Calculated properties

## trigonal RbLa3In2Te3 (space group P3m1)
r2SCAN+rVV10 results
ΔH_f: -1.41 eV/atom

## cubic Sr2TiGeO6 (space group Fm-3m)
hybrid DFT (HSE06) results
total magnetic moment per atom: 0.00 μB per atom

## CsRbCa2HfNb2O10 (space group Pmc21)
DFT (r2SCAN) results
ΔH_f: -3.07 eV/atom

## In2MoO6 (space group P42/mnm)
r2SCANh results
total magnetic moment per atom: 0.00 μB per atom

## (02-21)-oriented rhombohedral In9Sn7OTe15 surface (space group R3m)
the study of a molecule's splitting in DFT (r2SCAN, on a path from the gas that only a learned potential relaxed) results
remark: on the In4Sn4Te7 side of (02−21)
DFT-r2SCAN reaction barrier for H2O dissociation starting from the free molecule and clean surface: 0.00 eV

## (111)-oriented cubic HfTaRu2 surface (space group Fm-3m)
DFT (r2SCAN) results
γ_surf: 2.52 J m⁻²

## orthorhombic Ba2NbVC2N2 (space group Pmma)
DFT (r2SCAN) results
density: 5.91 g cm⁻³
E_hull (compound itself excluded from the hull): 114 meV atom⁻¹
cohesive energy E_c: 5.77 eV/atom
DOS(E_F): 0.10 per eV per atom

## rhombohedral Al6Ge5 (space group R-3c)
hybrid DFT (HSE06) results
average volume per atom: 20.1 Å³ per atom